[transition-state theory on HSE06-D3(BJ)//r²SCAN+rVV10] m-HfO₂(-111) with surface hydroxyls present as bridging OH (2.3 nm⁻²) and terminal OH (2.3 nm⁻²), reaction [C6H6N]* + MoCl5 → Cl* + [C6H6N]MoCl4 at a full inhibitor layer of aniline (bound by aniline + OH* → C6H6N* + H2O; 4.6 per nm²), 1.31 nm² cell, gas at 10 Pa (remark: not checked against measurements; with estimated vibrations): common logarithm of k_des in s⁻¹ for the volatile product at 400 °C = 12.8
[transition-state theory on HSE06-D3(BJ)//r²SCAN+rVV10] a-SiO₂ (4.1 OH/nm²), bis(N,N'-diisopropylacetamidinato)manganese adsorbed on a full inhibitor layer of (dimethylamino)trimethylsilane (bound by SiMe3(NMe2) + H* → SiC3H9* + C2H7N; 2.8 per nm²), 1.45 nm² cell, gas at 10 Pa (remark: not checked against measurements; one patch of a glass that a learned potential made; the slab has a lower form; with estimated vibrations): log₁₀ of the equilibrium fractional surface coverage of the undissociated molecule at 250 °C, reactions excluded = -8.0
[transition-state theory on rev-vdW-DF2//r²SCAN+rVV10] bare Cu(111), reaction RuCpEt(CO)2 → Ru(C5H5)Et(CO)* + CO* (RuCpEt(CO)2 = dicarbonyl(cyclopentadienyl)(ethyl)ruthenium) at a full inhibitor layer of aniline (bound by aniline → C6H6N* + ½ H2; 5.4 per nm²), less one molecule per cell,, 1.48 nm² cell, gas at 10 Pa (remark: not checked against measurements; a lower path may exist; a surface atom is drawn up, over an unknown barrier; from a constrained structure, not a true saddle; the final products' energy is unknown; the inhibitors move aside, over an unknown barrier; with estimated vibrations): log10 of net reaction events per site per second at 150 °C, disregarding competing reactions = -38.1, log10 of net reaction events per site per second at 250 °C, disregarding competing reactions = -31.2, log10 of net reaction events per site per second at 350 °C, disregarding competing reactions = -26.4
[optB88-vdW//r²SCAN+rVV10] bare TiN(100) slab, reaction [C6H6N]* + WOCl4 → Cl* + [C6H6N]WOCl3 at a full inhibitor layer of aniline (bound by aniline → C6H6N* + ½ H2; 4.5 per nm²), 1.78 nm² cell (remark: not checked against measurements; in the adsorbed product the ligand only bridges to the surface; other bonds change too): reaction energy from the separated reactants to the adsorbed products = -0.35 eV
[transition-state theory on HSE06-D3(BJ)//r²SCAN+rVV10] native cobalt oxide, modelled as wurtzite CoO(0001) with 5.7 bridging OH/nm², reaction O-H* + HfCl4 → O-HfCl3* + HCl at a full inhibitor layer of (dimethylamino)trimethylsilane (bound by SiMe3(NMe2) + H* → SiC3H9* + C2H7N; 2.8 per nm²), 1.40 nm² cell, gas at 10 Pa (remark: not checked against measurements; from a constrained structure, not a true saddle; the inhibitors move aside, over an unknown barrier; the top may be a constrained point on the way into the layer; with estimated vibrations): log10 of the rate constant from the adsorbed state in s⁻¹ at 250 °C = -3.8
[r²SCAN+rVV10] clean C54-TiSi₂(001), reaction [C2H5O]* + MoCl5 → Cl* + [C2H5O]MoCl4 at a full inhibitor layer of ethanol (bound by EtOH → C2H5O* + H*; 5.1 per nm²), 1.57 nm² cell (remark: not checked against measurements; an unconfirmed saddle; the slab has a lower form): ΔE‡ relative to the separated reactants = -0.70 eV
[HSE06-D3(BJ)//r²SCAN+rVV10] a-Al₂O₃ (7.2 OH/nm²), reaction O-H* + MoO2(acac)2 → O-MoO2(acac)* + Hacac (MoO2(acac)2 = bis(acetylacetonato)dioxomolybdenum) at a full inhibitor layer of acetylacetone (enol) (bound by Hacac + OH* → C5H7O2* + H2O; 3.6 per nm²), less one molecule per cell,, 1.11 nm² cell (remark: not checked against measurements; one patch of a glass that a learned potential made; the inhibitors move aside, over an unknown barrier; the slab has a lower form): reaction energy from the separated reactants to the adsorbed products = -0.44 eV, net reaction energy with reactants and products at infinite separation = -0.22 eV
[optB88-vdW//r²SCAN+rVV10] Ru(0001) (clean surface), reaction [C4H10O3Si]H* + Hf(NMe2)4 → [C4H10O3Si]Hf(NMe2)3* + HNMe2 (Hf(NMe2)4 = tetrakis(dimethylamido)hafnium) at a full inhibitor layer of butyltrihydroxysilane (bound by Si(nBu)(OH)3 → SiC4H11O3* + ½ H2; 5.1 per nm²), less one molecule per cell,, 1.57 nm² cell (remark: not checked against measurements; the reference layer relaxed to a lower form): ΔE‡ relative to the separated reactants = -0.05 eV, energy barrier with respect to the adsorbed state = 0.79 eV
[rev-vdW-DF2//r²SCAN+rVV10] W(110)-(2×1)-O (0.5 ML, threefold hollow sites), reaction Hf(NMe2)4 → C8H23HfN4* + H* (by C-H scission, on the surface's metal atoms; Hf(NMe2)4 = tetrakis(dimethylamido)hafnium) at a full inhibitor layer of butanethiol (bound by BuSH → C4H9S* + ½ H2; 5.3 per nm²), less one molecule per cell,, 1.70 nm² cell (remark: not checked against measurements; a product has no bond to the surface, and might desorb; the reference layer relaxed to a lower form): reaction energy from the separated reactants to the adsorbed products = 0.56 eV
[transition-state theory on r²SCAN+rVV10] amorphous Si3N4 with 4.3 NH2 and 4.3 NH per nm², H2O adsorbed on a full inhibitor layer of 2,2,6,6-tetramethyl-3,5-heptanedione (enol) (bound by Hthd + NH2* → C11H19O2* + NH3; 1.7 per nm²), 1.16 nm² cell (remark: this method missed its lab check on layers' densities and losses; one patch of a glass that a learned potential made; the slab has a lower form): log10 of the molecular desorption rate constant in s⁻¹ at 150 °C = 12.7
[transition-state theory on optB88-vdW//r²SCAN+rVV10] Pt(111) (clean surface), MoO2Cl2 adsorbed on a full inhibitor layer of butylphosphonic acid (bound by BuPO3H2 → PC4H10O3* + ½ H2; 4.8 per nm²), less one molecule per cell,, 1.67 nm² cell (remark: not checked against measurements; the reference layer relaxed to a lower form; with estimated vibrations): Arrhenius activation energy E_a,des for desorption of the intact molecule, T = 400 °C = 1.76 eV, log10 of the molecular desorption rate constant in s⁻¹ at 250 °C = 0.4, log10 of the molecular desorption rate constant in s⁻¹ at 400 °C = 4.2, log10 of the molecular desorption rate constant in s⁻¹ at 550 °C = 6.6
[transition-state theory on r²SCAN+rVV10] Rh(111) (clean surface), reaction Ru(EtCp)2 → Ru(EtCp)* + EtCp* (Ru(EtCp)2 = bis(ethylcyclopentadienyl)ruthenium) at a full inhibitor layer of butanethiol (bound by BuSH → C4H9S* + ½ H2; 7.0 per nm²), less one molecule per cell,, 0.99 nm² cell, gas at 10 Pa (remark: not checked against measurements; a surface atom is drawn up, over an unknown barrier; from a constrained structure, not a true saddle; r2SCAN+rVV10's magnetism here may be an artefact; the final products' energy is unknown; the reference layer relaxed to a lower form; with estimated vibrations): log10 of net reaction events per site per second at 150 °C, disregarding competing reactions = -60.6, log10 of net reaction events per site per second at 250 °C, disregarding competing reactions = -49.3, log10 of net reaction events per site per second at 350 °C, disregarding competing reactions = -41.6